TS of the addition reaction MoO2Br2(g) + BCl3(g) → MoO(BCl2O)Br2Cl(g), along the singlet reaction coordinate / ωB97X-D3(BJ) / r(B–Cl) for the bond being broken 1.85 Å / Mayer bond order of the scissile boron–chlorine bond 1.05 / bond-forming Mo···Cl distance 3.24 Å / Mayer's bond order for the nascent molybdenum-chlorine bond 0.20 / bond-forming B···O distance 1.61 Å / Mayer's bond order for the nascent boron-oxygen bond 0.62
activated complex of the bimolecular gas-phase abstraction in which BCl3 and SiH3 react to form BCl2 and SiH3Cl, on the S = 1/2 spin surface / ωB97X-D3(BJ) / r(B–Cl) for the bond being broken 2.35 Å / Mayer bond order of the scissile boron–chlorine bond 0.37 / bond-forming Si···Cl distance 2.13 Å / Mayer's bond order for the nascent silicon-chlorine bond 0.91
intermediate in the gas-phase formation of CoHCl and BH2Cl from CoCl2 and BH3 via ligand exchange, quartet, with both the old and the new bonds / ωB97X-D3(BJ) / B–Cl separation for the bond created by the reaction 1.94 Å / bond order (Mayer) of the B–Cl bond formed on going from reactants to products 0.80
gas-phase insertion transition state [BCl3···SiCl2]‡ leading to BCl2SiCl3, along the singlet reaction coordinate / ωB97X-D3(BJ) / r(B–Cl) for the bond being broken 1.78 Å / Mayer bond order of the scissile boron–chlorine bond 1.18 / bond-forming B···Si distance 2.65 Å / Mayer's bond order for the nascent boron-silicon bond 0.23 / bond-forming Si···Cl distance 2.89 Å / Mayer's bond order for the nascent silicon-chlorine bond 0.18
gaseous BCl2(NH2)⁺, doublet, cation of: aminodichloroborane / ωB97X-D3(BJ) / r(B-Cl) (center to ligand) 1.699 Å / B–N separation 1.517 Å / angle between two B–Cl bonds 130 ° / Cl–B–N angle 115 °
gaseous BCl2(NMe2)⁻, doublet, anion of: dichloro(dimethylamino)borane / ωB97X-D3(BJ) (remark: the ion is at best metastable) / r(B-Cl) (center to ligand) 1.876 Å / B–N separation 1.482 Å / angle between two B–Cl bonds 110 ° / Cl–B–N angle 113 °
gaseous BCl2(NCO)⁺, doublet, cation of: dichloro(isocyanato)borane / ωB97X-D3(BJ) / r(B-Cl) (center to ligand) 1.780 Å / B–N separation 1.334 Å / angle between two B–Cl bonds 93 ° / Cl–B–N angle 133 °
gas-phase VOCl3 + BH3 ligand-exchange product complex before dissociation into VH(O)Cl2 and BH2Cl, spin singlet / ωB97X-D3(BJ) / B–Cl separation for the bond created by the reaction 1.81 Å / bond order (Mayer) of the B–Cl bond formed on going from reactants to products 1.12